interstitial H in amorphous In-Sb oxide (In:Sb = 5:1), mean over sites by HSE06 (relaxed in HSE06) + transition-state theory with r²SCAN prefactors (remark: a learned potential made the glass; not checked against measurements; only 4 of 12 sites gave a value; a larger cell would probably lower r2SCAN's barrier at most sites) -> log10 of the lowest-barrier hop's rate per second (charge -1, from H on metal to a hydroxyl, at 100 °C) 4.4, log10 of the lowest-barrier hop's rate per second (charge -1, from H on metal to a hydroxyl, at 250 °C) 6.9, log10 of the lowest-barrier hop's rate per second (charge -1, from H on metal to a hydroxyl, at 400 °C) 8.3